DFT results

formula & space group & system & method & result \\
\hline
Zn3BeTe4 & I-42m & Zn on Be's site, in the growth that favours it most & r2SCAN+rVV10 with HSE06 band edges & E$_f$(q = 0, E$_F$ = E$_{VBM}$) 0.04 eV; E$_f$(q = -1, E$_F$ = E$_{VBM}$) 3.29 eV; E$_f$(q = -2, E$_F$ = E$_{VBM}$) 5.65 eV \\
Nb$_{1.524}$Ta$_{0.476}$C & P$\bar{3}$m1 & random alloy & r2SCAN & formation energy from the elements -0.6 eV atom⁻¹ \\